[r2SCAN] tetragonal AsCeMnO [P4/nmm]: effective mass of electrons in the (001) plane = 3.0 m0, c-axis electron effective mass = 11 m0
[r2SCAN+U] rhombohedral Cr2Ni3O24P6Sb [R3]: mean Ni Bader volume = 8.4 Å^3, mean Cr Bader volume = 8.8 Å^3, mean Sb Bader volume = 8.8 Å^3, mean P Bader volume = 2.9 Å^3, mean O Bader volume = 14.6 Å^3
[r2SCAN] cubic Al28Ta [I-43m]: mean Ta Bader volume = 20.6 Å^3, mean Al Bader volume = 16.0 Å^3
[r2SCAN] monoclinic Fe2La4Mg3 [P2/m]: NN Fe–Fe separation = 2.24 Å, nearest-neighbour bond length d(La–Fe) = 2.94 Å, nearest-neighbour bond length d(Mg–Fe) = 3.20 Å, NN Mg–Mg separation = 3.25 Å
[r2SCAN] Nb2Ir2In [P4/mbm]: ρλ figure of merit along the worst transport axis = 17.6 ×10⁻¹⁶ Ω m²
[r2SCAN] triclinic Fe3Ga2Si3 [P-1]: C44 = 122 GPa, C55 = 128 GPa, C66 = 124 GPa, C14 = 1.9 GPa, C15 = 7.8 GPa, C16 = 3.3 GPa
[r2SCAN] hexagonal C6CoDyN6 [P63/mmc]: electric field gradient V_zz at Co = -0.171 ×10²¹ V/m², η of the EFG at Co = 0.00, Co quadrupolar coupling constant C_Q (absolute value) = 1.74 MHz, max. NQR freq. (Co) = 0.373 MHz, electric field gradient V_zz at C = -5.66 ×10²¹ V/m², η of the EFG at C = 0.05
[HSE06] rhombohedral Br6Cu2Zr [R-3]: calculated band gap = 2.5 eV
[r2SCAN] orthorhombic AlFeY [Amm2]: mean net atomic charge of Y from Bader analysis = 1.44 e, mean net atomic charge of Fe from Bader analysis = -0.94 e, mean net atomic charge of Al from Bader analysis = -0.50 e
[r2SCAN] orthorhombic Nb6Sn6Y [Immm]: L* = 75, a* value = 1, CIELAB yellow-blue coordinate b* = 4, CIELAB chroma C* = 4
[r2SCAN+rVV10] monoclinic AgBaSe3Y [P21/m]: bulk modulus K = 47 GPa
[r2SCAN+U+rVV10] TlCaMnCl5 [C2/c]: calculated band gap = 4.7 eV
[r2SCAN] orthorhombic Ir2Mg8Rh [Immm]: mean Mg Bader volume = 6.5 Å^3, mean Rh Bader volume = 47.1 Å^3, mean Ir Bader volume = 46.5 Å^3
[r2SCAN+U] monoclinic MoNb2O6 [P2/c]: ratio of bulk modulus to shear modulus = 2.09, compressional wave velocity = 7.24 km/s, transverse speed of sound = 3.92 km/s, average sound velocity = 4.37 km/s, characteristic Debye temperature Θ = 570 K, minimum phonon thermal conductivity = 1.6 W/(m·K)
[r2SCAN+rVV10] monoclinic CuRbTe3Zr [P21/m]: mean Rb Bader volume = 28.6 Å^3, mean Cu Bader volume = 15.4 Å^3, mean Zr Bader volume = 15.0 Å^3, mean Te Bader volume = 42.2 Å^3
[r2SCAN shifted to the HSE06 gap] orthorhombic H6Na3Rh [Pnma]: direct absorption edge (α = 1 μm⁻¹) = 4.82 eV, calculated excess of the optical onset over the energy gap = 0.50 eV, direct absorption edge (α = 10 μm⁻¹) = 5.29 eV, coefficient of direct absorption for 589 nm light = 0.00 per μm, photovoltaic efficiency limit of a 0.5 μm film from direct optical transitions = 0.0 %